Computed values

formula, symmetry, case, method, remark, result
cubic PuOs2 intermetallic, No. 227, -, DFT-r2SCAN, -, Pu-6d N(EF) per eV per Pu atom 0.22; Pu-5f N(EF) per eV per Pu atom 3.50; Os-5d N(EF) per eV per Os atom 0.90
rhombohedral O6 Sr3 Te1, No. 148, -, DFT-r2SCAN, -, modulus of rigidity 41.4 GPa; elastic modulus 110 GPa; lateral contraction ratio ν 0.33; density 5.39 g/cm^3; bulk modulus 105 GPa; universal anisotropy index A^U 1.9
tetragonal CaLaMgAg intermetallic, No. 99, -, DFT-r2SCAN, -, bulk modulus 36 GPa
FrRbBr2, R-3m, -, r²SCAN+rVV10, -, ΔHf -1.96 eV per atom
monoclinic Zn3(PO4)2·8H2O, No. 12, -, r²SCAN+rVV10 shifted to the HSE06 gap, -, "refractive index at 589 nm for light polarized at 17° to a 1.60; refractive index along the b axis at 589 nm 1.61; refractive index (589 nm, 32° from c) 1.63"
tetragonal cadmium iron protactinium oxide (CdFePa2O8), No. 82, -, DFT-r2SCAN, -, CBM effective mass 11.00 mₑ
orthorhombic Ni5Al3 intermetallic, No. 65, -, DFT-r2SCAN, "metallic, and in good metals electrons carry most of the heat", carrier thermal conductivity at 300 K according to the Wiedemann–Franz law 59 W m-1 K-1; Pugh's ratio B/G 2.19; longitudinal wave velocity 6.64 km s⁻¹; transverse acoustic velocity 3.54 km s⁻¹; mean sound velocity vm 3.95 km s⁻¹; T_Debye 524 K; glass limit of κ_lat 1.5 W m-1 K-1
tetragonal lanthanum cerium nitride (La4CeN5), No. 79, -, DFT-r2SCAN, -, mean Bader basin volume V_Bader of La 20.1 Å^3; mean Bader basin volume V_Bader of Ce 17.8 Å^3; mean Bader basin volume V_Bader of N 16.3 Å^3
orthorhombic Sc3Pt5 intermetallic, No. 65, -, DFT-r2SCAN, -, energy width ΔE of the hyperbolic window 0.00 eV; average interband ε₂ between 800 and 2500 nm 39
C13H12BrN3O4, Cc, -, DFT-HSE06, -, calculated band-gap energy 3.66 eV
triclinic Pt2AgAu4 intermetallic, No. 1, -, DFT-r2SCAN, -, ρλ figure of merit along the worst transport axis 20.4 ×10⁻¹⁶ Ω m²
tetragonal lanthanum ruthenium platinum germanide (La2RuPt3Ge4), No. 115, -, DFT-r2SCAN, "metallic, and in good metals electrons carry most of the heat", Pugh's ratio B/G 2.32; longitudinal wave velocity 4.55 km s⁻¹; transverse acoustic velocity 2.38 km s⁻¹; mean sound velocity vm 2.66 km s⁻¹; T_Debye 296 K; glass limit of κ_lat 0.72 W m-1 K-1
triclinic As2 Ca1 S4, No. 1, -, r²SCAN+rVV10, -, electron effective mass at 5° from the a axis 0.14 mₑ; electron effective mass m* along a direction tilted 6° from the reciprocal axis b* 1.1 mₑ; electron effective mass along a direction 10° from the reciprocal axis c* 2.0 mₑ
AgBiSnS3, P21/m, -, r²SCAN+rVV10, -, first-order pressure coefficient of the electronic gap 41.1 meV/GPa; calculated hydrostatic deformation potential of the gap (dE_g/dlnV) -0.83 eV; bulk modulus 20.2 GPa
tetragonal Ag1 Cl2 F2 Rb2, No. 139, -, DFT-r2SCAN, -, CIELAB lightness L* 33; CIELAB a* -2; b* (CIELAB color) -4; C*ab 4
Ca2Pt4AuSi3, P-4m2, -, DFT-r2SCAN, -, V/N 18.2 Å3/atom
tetragonal rhodium zinc tin silicide (Rh4Zn2SnSi), No. 123, -, DFT-r2SCAN, -, Rh-4d N(EF) per eV per Rh atom 0.35; Zn-3d N(EF) per eV per Zn atom 0.009; Sn-5s N(EF) per eV per Sn atom 0.027; Sn-5p N(EF) per eV per Sn atom 0.22; Si-3p N(EF) per eV per Si atom 0.17
monoclinic As3 C3 Mo2 Ti4, No. 15, -, DFT-r2SCAN, -, electric field gradient (EFG) Vzz at molybdenum nuclei 1.72 ×10²¹ V/m²; η of the EFG at Mo 0.93; absolute value of eQV_zz/h at the molybdenum nucleus 0.915 MHz; highest Mo NQR frequency 0.245 MHz
Pt8GeSi2, C2/m, -, DFT-r2SCAN, -, V/N 16.2 Å3/atom
tetragonal Cu2 Gd1 O2 Te2 Y1, No. 99, gadolinium-155 Mössbauer spectra, DFT-r2SCAN, -, Gd Mössbauer isomer shift with respect to a source in SmPd3 0.54 mm/s; eQV_zz(Gd) 6.79 mm/s; electric field gradient (EFG) Vzz at gadolinium nuclei 15.4 ×10²¹ V/m²; η of the EFG at Gd 0.00
triclinic Al1 O7 P2 Rb1, No. 2, -, DFT-r2SCAN, -, CBM effective mass 0.51 mₑ
cubic cesium potassium rhodium hydride (Cs2KRhH6), No. 225, -, r²SCAN + SOC, -, r²SCAN energy gap with spin-orbit interaction 2.86 eV
C14H16N4O3, P-1, -, r²SCAN + SOC, -, spin-orbit-induced spin splitting in the valence band 0.00 meV; valence-band spin-splitting strength αv 0.00 eV Å; energy separation of the spin-split conduction bands 0.00 meV; spin-splitting parameter α of the conduction band 0.00 eV Å
monoclinic C6H10N4O6, No. 15, -, r²SCAN+rVV10 shifted to the HSE06 gap, -, refractive index in the long-wavelength limit 1.68; optical permittivity ε_opt 2.81; optical constant n at 589 nm 1.71; Δn(λ → ∞) 0.327; birefringence value (Δn) at λ = 589 nm 0.356; Abbe value 31
orthorhombic barium manganese selenide (Ba2MnSe3), No. 62, -, r²SCAN+rVV10, -, mean Bader basin volume V_Bader of Ba 27.5 Å^3; mean Bader basin volume V_Bader of Mn 14.8 Å^3; mean Bader basin volume V_Bader of Se 36.8 Å^3
tetragonal chromium titanium oxide (Cr2TiO4), No. 141, -, r²SCAN + SOC, -, MAE/V 1.29 MJ/m³; MCA energy 0.35 meV per magnetic atom
KLiMn(CO3)(PO4), P21, -, r²SCAN+U, -, shortest C–O bond length 1.26 Å; shortest P–O bond length 1.51 Å; shortest Li–O bond length 1.86 Å; shortest Mn–O bond length 1.89 Å; shortest K–O bond length 2.67 Å
orthorhombic holmium cobalt germanide (HoCoGe2), No. 63, -, DFT-r2SCAN, -, imaginary part of the interband dielectric function at 0.5 eV 41; imaginary part of the interband dielectric function at 0.75 eV 28; imaginary part of the interband dielectric function at 1 eV 20; imaginary part of the interband dielectric function at 1.25 eV 16; imaginary part of the interband dielectric function at 1.5 eV 16; imaginary part of the interband dielectric function at 2 eV 11
orthorhombic yttrium tungsten carbide (Y3WC3), No. 63, -, DFT-r2SCAN, -, Y-4d N(EF) per eV per Y atom 0.48; W-5d N(EF) per eV per W atom 0.32; C-2p N(EF) per eV per C atom 0.074
orthorhombic SrAgZn intermetallic, No. 44, -, DFT-r2SCAN, -, ρλ figure of merit along the worst transport axis 30.2 ×10⁻¹⁶ Ω m²
orthorhombic rubidium platinum osmium oxide (RbPtOsO6), No. 74, -, DFT-r2SCAN, -, mean Bader basin volume V_Bader of Rb 27.4 Å^3; mean Bader basin volume V_Bader of Pt 12.2 Å^3; mean Bader basin volume V_Bader of Os 9.5 Å^3; mean Bader basin volume V_Bader of O 13.1 Å^3
rhombohedral barium palladium zinc phosphide (Ba2Pd6ZnP), No. 166, -, DFT-r2SCAN, -, reflectivity (450 nm) 51 %; reflectivity (550 nm) 50 %; reflectivity (633 nm) 52 %; reflectivity (650 nm) 53 %